Simulation summary

- trigonal erbium oxysulfide (Er2O2S) [P-3m1, #164]: r2SCAN CBM effective mass 0.67 mₑ
- triclinic C11H10N4O3S2 [P-1, #2]: r²SCAN+rVV10 number of 2p electrons per nitrogen atom in filled states 3.2, centroid of the occupied N 2p PDOS (E_VBM = 0) -4.12 eV, number of 3p electrons per sulfur atom in filled states 2.6, centroid of the occupied S 3p PDOS (E_VBM = 0) -4.05 eV